Computed values

[transition-state theory on HSE06-D3(BJ)//r²SCAN+rVV10] OH-covered amorphous SiO2 (4.1 nm⁻²), etch step (*O)3Si(OH) + HF(g) + HF(g) → (*O)3SiF + HF(g) + H2O(g) (HF replacing OH, with a second HF as the proton's relay), initial first coordination shell of one Si: four O neighbors at 1.59, 1.61, 1.64, 1.65 Å, in-plane cell area 1.45 nm² (remark: r2SCAN+rVV10 missed its lab check on barriers; one patch of a glass that a learned potential made; one site of one small amorphous model; the surface is metastable, as it has a lower form): log10 k (k in s⁻¹) at 25 °C, starting from the adsorbed state = -11.5, log10 k (k in s⁻¹) at 250 °C, starting from the adsorbed state = -1.4, log10 k (k in s⁻¹) at 600 °C, starting from the adsorbed state = 3.9